Computed values

When Ba2BiTaS6 in C2/m is calculated with r2SCAN+rVV10 shifted to the HSE06 gap, the b-axis refractive index at 589 nm is 3.98, the refractive index along the c axis at 589 nm is 4.17 and the n(589 nm) for E ⊥ bc is 4.69.

We ran r2SCAN+rVV10 on ZnAt$_{2}$ in P4$_{2}$/nmc and found that its m$_{e}$* is 0.16 m_0.

When DyP$_{5}$ (dysprosium phosphide) in P2$_{1}$/m is calculated with DFT (r2SCAN), the m$_{e}$* is 0.49 m_0.

When CaAgGa$_{2}$Al$_{2}$ intermetallic in P-3m1 is calculated with DFT (r2SCAN), the calcium 3d density of states at the Fermi energy per eV per calcium atom is 0.31, the silver 4d density of states at the Fermi energy per eV per silver atom is 0.052, the gallium 4s density of states at the Fermi energy per eV per gallium atom is 0.031, the gallium 4p density of states at the Fermi energy per eV per gallium atom is 0.36 and the aluminum 3p density of states at the Fermi energy per eV per aluminum atom is 0.21.

When Sr3CaMnO6 in R-3c is calculated with r2SCAN+U, the site-averaged Mn spin moment (incl. induced contributions) is 3 μ_B.

When LaCu$_{3}$O$_{4}$ (lanthanum copper oxide) in Pm-3n is calculated with r2SCAN+U, the average Bader charge of La is 2.13 e, the average Bader charge of Cu is 0.88 e and the average Bader charge of O is -1.20 e.

When AcSBr in P2$_{1}$/c is calculated with r2SCAN+rVV10 shifted to the HSE06 gap, the refractive index at 589 nm nearly normal to the bc plane is 2.13, the n at 589 nm along the indicatrix axis 4° from the crystallographic c axis is 2.19 and the b-axis refractive index at 589 nm is 2.21.

When CsHBrCl in Ima2 is calculated with hybrid DFT (HSE06), the calculated lowest direct bandgap is 5.86 eV, the bandgap calculated with spin–orbit coupling (SOC) is 5.75 eV and the calculated lowest direct bandgap including spin-orbit interaction is 5.75 eV.